Calculated properties

At the PET-OMAD-S (machine-learned potential) level, Ta2NbN3 (P-6) (under biaxial strain of +1% in the (10-10) plane, other dimensions fixed) shows a strain energy per atom of 4.602 meV/atom and an avg. in-plane stress (+ = tension) of 6.491 GPa.
According to DFT-PBEsol, PbCd6HgSe8 (Pm) (under biaxial strain of +1.5% in the (001) plane, other dimensions fixed) has an average nearest-neighbor distance of 2.679 angstrom, a distance from selenium to the closest atom in its first coordination shell of 2.653 angstrom and a longest Se–neighbour distance in the first coordination sphere of 2.912 angstrom.
According to MACE-MPA-0 (machine-learned potential), NaHgP (P4/nmm) has an E_form of -0.1 eV per atom.
According to PBE+D3(BJ), SnGeSi6O16 (C2) (+2% biaxial strain in the (010) plane, other dimensions held) has a m_e* of 0.81 m_0.
At the DFT (LDA) level, Nb4VSe8 (P6_3/mmc) shows a magnetization M of 0.1 μB/atom.
At the DFT-r2SCAN level, PbMg2Se3 (P-3m1) shows a calculated lowest direct band-gap energy E_dir of 1.853 eV.
At the DFT-PBE level, InFe2GaO6 (P-3m1) (under biaxial strain of +1.5% in the (10-10) plane, other dimensions fixed) (remark: doubtful) shows a density of states within about 0.2 eV of the Fermi energy of 0.545 states/eV per atom and a spin polarization near the Fermi level of 30.81 %.
According to HSE06@PBE, KNO3 (Pmmn) (started as P21/c) has a calculated VBM–CBM gap of 5.2 eV.
According to DFT-PBE, BaPb2As2O8 (P1) (-1% biaxial strain in the (010) plane) has a volume per atom of 16 Å3/atom.
At the PBE+U level, NaPtCoF6 (P4_2nm) shows a volume per atom of 13 Å3/atom.
According to EAM (force field), CuZr (Pm-3m) (under uniaxial strain of +0.8% in the [110] direction) has a volume per atom of 17 Å3/atom.
At the r²SCAN+D3(BJ) level, Nb2W2S5TeSe2 (Pm) shows a distance from sulfur to the closest atom in its first coordination shell of 2.416 angstrom and a longest S–neighbour distance in the first coordination sphere of 2.448 angstrom.
At the DFT-r2SCAN level, Hf2Ti3N5 (C2/m) (+1% biaxial strain in the (001) plane) shows a density of states within about 0.2 eV of the Fermi energy of 0.405 states/eV per atom, a strain energy per atom of 3.424 meV/atom and an avg. in-plane stress (+ = tension) of 5.524 GPa.
At the PW91 level, infinite-layer CaCoO2 (P4/mmm) (under uniaxial strain of -2% in the [100] direction) shows a density of states within about 0.2 eV of the Fermi energy of 0.748 states/eV per atom, an average band velocity magnitude at E_F of 2.708 10⁵ m/s, a spin polarization near the Fermi level of -71.92 % and a largest atomic spin magnetic moment of 1.567 μ_B.
At the DFT-PBEsol level, NaAsF4 (Cmmm) (remark: doubtful) shows a direction-averaged hole mass m_h (harmonic mean) of 2.775 m_0.
According to DFT-PBEsol, HfPN3 (Amm2) has a m_e* of 0.52 m_0.